| compound | symmetry | case | method | remark | result |
|---|---|---|---|---|---|
| ordered WS0.5Se1.5 | P3m1, trigonal | neutral Se-on-W antisite (next to 6 Se), 24-atom cell | DFT (LDA) | - | M_tot per cell 0.003 Bohr magnetons; largest on-site spin moment 0.001 Bohr magnetons |
| silicon carbide | P3m1, trigonal | N incorporated on the C sublattice (site 4 of 5), 5% N | optB88-vdW | doubtful | M_tot per cell 0.099 Bohr magnetons; largest on-site spin moment 0.009 Bohr magnetons |
| NbTa3N4O4 | Cm, monoclinic | Mo incorporated on the Ta sublattice (site 1 of 3), 1 in 12 | r2SCAN+rVV10 | - | M_tot per cell 1 Bohr magnetons |
| geikielite (magnesium titanate) | - | neutral Ti vacancy, 40-atom cell | DFT (r2SCAN) | - | M_tot per cell 4 Bohr magnetons; largest on-site spin moment 0.636 Bohr magnetons |
| InGaSeTe | P3m1 | P substituting for Te (next to 3 In), 25% P | PBE+D3(BJ) | doubtful | M_tot per cell 0.120 Bohr magnetons; largest on-site spin moment 0.054 Bohr magnetons |
| CuPt-ordered In0.5Ga0.5P | R3m, rhombohedral | neutral In vacancy, 28-atom cell | LAK | doubtful: the moment doesn't fit the electron count, so bands are partly filled on this k-mesh | M_tot per cell 1.192 Bohr magnetons; largest on-site spin moment 0.292 Bohr magnetons |
| lutetium fluoride | P-3c1, trigonal | neutral Lu vacancy, 24-atom cell | DFT-PBE | doubtful | M_tot per cell 2.164 Bohr magnetons; largest on-site spin moment 0.526 Bohr magnetons |
| Zn2NiMnTe4 | Pmm2, orthorhombic | P incorporated on the Te sublattice (next to 2 Mn and 2 Zn), under +2% of biaxial strain in the (001) plane ({001} on the underlying tetragonal axes), 6.25% P | DFT-PBE | doubtful: the moment doesn't fit the electron count, so bands are partly filled on this k-mesh | M_tot per cell 12.69 Bohr magnetons; largest on-site spin moment 4.021 Bohr magnetons |
| 4H-zinc sulfide | P63mc, hexagonal | neutral Zn vacancy (site 2 of 2), 32-atom cell | DFT (LDA) | doubtful: the moment doesn't fit the electron count, so bands are partly filled on this k-mesh | M_tot per cell 0.571 Bohr magnetons; largest on-site spin moment 0.104 Bohr magnetons |
| rutile cobalt(II) fluoride | - | Fe incorporated on the Co sublattice, 1 in 8 | DFT-PBE | doubtful: the moment doesn't fit the electron count, so bands are partly filled on this k-mesh | M_tot per cell 1.309 Bohr magnetons; largest on-site spin moment 3.653 Bohr magnetons |
| ordered W0.5Mo0.5Te2 | P-6m2, hexagonal | In incorporated on the Mo sublattice, 1 in 4 | mBJ | doubtful | M_tot per cell 0.333 Bohr magnetons; largest on-site spin moment 0.148 Bohr magnetons |
| SnSi5 | P3m1, trigonal | Sb incorporated on the Si sublattice (site 3 of 5), 1 in 20 | LAK | doubtful | M_tot per cell 0.408 Bohr magnetons; largest on-site spin moment 0.012 Bohr magnetons |
| aluminum nitride | R3m, rhombohedral | Pb incorporated on the Al sublattice, under +2.25% of biaxial strain in the (111) plane, 1 in 16 | DFT (r2SCAN) | - | M_tot per cell 1 Bohr magnetons; largest on-site spin moment 0.162 Bohr magnetons |
| aluminum antimonide | - | neutral Al vacancy, 32-atom cell | DFT-PBE | doubtful: the moment doesn't fit the electron count, so bands are partly filled on this k-mesh | M_tot per cell 1.845 Bohr magnetons; largest on-site spin moment 0.122 Bohr magnetons |
| lithium thiophosphate | Fmm2, orthorhombic | Si incorporated on the P sublattice, under -0.75% of biaxial strain in the (110) plane (on the ordered crystal's own axes), 1 in 4 | PBE+D3(BJ) | doubtful: the moment doesn't fit the electron count, so bands are partly filled on this k-mesh | M_tot per cell 0.629 Bohr magnetons; largest on-site spin moment 0.063 Bohr magnetons |
| BiSb3Se2Te4 | Cm, monoclinic | neutral Sb vacancy (site 3 of 3), 30-atom cell | PBE+D3 | doubtful | M_tot per cell 0.000 Bohr magnetons; largest on-site spin moment 0.000 Bohr magnetons |